Simulation summary

Compound, Symmetry, System, Method, Remark, Result, lab value
Ba2PtIn3, Cm, (20-1) surface, r2SCAN meta-GGA, "on the first side of (20−1), C next to Ba, H to Ba and Pt", r²SCAN barrier height ΔE‡ for dissociating adsorbed CH4 0.87 eV; r2SCAN activation energy for CH4 dissociation from the gas phase 0.766 eV; r2SCAN TS energy for CH4 dissociation relative to the gas-phase molecule and clean surface 0.77 eV, -
14H-SiC, -, -, r2SCAN meta-GGA, -, mass density 3.22 g cm⁻³; formation energy ΔEcp relative to the most competing phases -300 meV atom⁻¹; cohesive energy 6.44 eV per atom, "SiC (phase not stated): density 3.21 g/cm³ (platelets), cohesive energy 6.34 eV per atom"
LiNd(SeO4)2, P-1, -, r2SCAN meta-GGA, -, compression modulus 55 GPa, -
Hf12Sn3TcO32, C2, -, r2SCAN meta-GGA, -, mass density 8.88 g cm⁻³; formation energy ΔEcp relative to the most competing phases 39 meV atom⁻¹; cohesive energy 7.09 eV per atom, -
Er2Pd5Au5, C2/m, (20-1) facet, RPBE, -, specific surface energy 0.9 J m-2, -
Mg8MnIn7F40, C2, (10-1) facet, r2SCAN meta-GGA, perhaps lowered by a distortion, specific surface energy 0.9 J m-2, -
Gd2Al3, R-3m, -, r2SCAN meta-GGA, -, compression modulus 66 GPa, -
Nb5Si3, I4/mcm, (112) surface, DFT (PBEsol), -, specific surface energy 2.5 J m-2, -
Pd4AlSi, Pnma, (100) surface, r2SCAN meta-GGA, -, vacuum work function 4.6 eV, -
DyGaO3, Pnma, (100) facet, r2SCAN+rVV10, about 0.7 eV less on a face of like energy; 4f levels left out, depth of the conduction band minimum below the vacuum level in semilocal DFT 2.37 eV; semilocal ionisation potential IP = E_vac − EV 7.15 eV, -
Sc2CoIn, P4/mmm, (001) facet, r2SCAN meta-GGA, -, adsorption energy of intact H2O (r²SCAN) -0.83 eV, -
PtGe2, Pnnm, (101) facet, r2SCAN meta-GGA, -, r²SCAN adsorption energy of CO -1.211 eV, -
InNbO3, R-3, -, "the study of doping limits (r2SCAN+rVV10, against HSE06's band edges)", -, p-type doping limit relative to the valence band maximum -0.37 eV, -
K16Na16PbO3(TeO3)15, P3, -, r2SCAN meta-GGA, -, magnetic moment per atom 0.0 Bohr magnetons per atom, -
zinc-blende GeSi, -, "start: r²SCAN, carriers: holes", "G0W0 from r2SCAN, with spin-orbit coupling where it matters, at 300 K", -, "m*_DOS (holes, G0W0) 0.56 mₑ", -
ThTcBr, R-3m, -, r2SCAN+rVV10, -, elastic shear modulus 18 GPa; Young's modulus of elasticity 46 GPa, -
Zr4TaAl3, I4/mcm, (411) facet, r2SCAN meta-GGA, -, adsorption energy of intact H2 (r²SCAN) -0.58 eV, -
PbMgI4, P2/m, (100) facet, r2SCAN+rVV10, -, depth of the conduction band minimum below the vacuum level in semilocal DFT 3.14 eV; semilocal ionisation potential IP = E_vac − EV 6.03 eV, -
tetragonal BaTiO3, P4mm, -, "HSE06 (on a learned potential's structures, which DFT didn't relax again where its forces were small, with any size correction from that potential's own relaxations, and in HSE06's lattice)", -, lowest barrier to long-range interstitial Cu migration with the HSE06 hybrid functional 1.121 eV, -
CuGa3As2Se2, P-4m2, -, r2SCAN meta-GGA, -, mass density 5.40 g cm⁻³; formation energy ΔEcp relative to the most competing phases 9 meV atom⁻¹; cohesive energy 3.41 eV per atom, -
3R-TaSe2, R3m, -, r2SCAN+rVV10, -, formation energy from the elements -0.9 eV per atom, -
HfIrCu, Cmcm, -, r2SCAN meta-GGA, -, mass density 15.56 g cm⁻³; formation energy ΔEcp relative to the most competing phases 138 meV atom⁻¹; cohesive energy 6.36 eV per atom; density of states at the Fermi level 0.60 per eV per atom, -
CO2, P4_2/mnm, -, r2SCAN meta-GGA, -, clamped-ion permittivity ε∞ computed with the r2SCAN functional 1.93, -
Zr3C2, R-3m, -, r2SCAN meta-GGA, -, compression modulus 143 GPa, -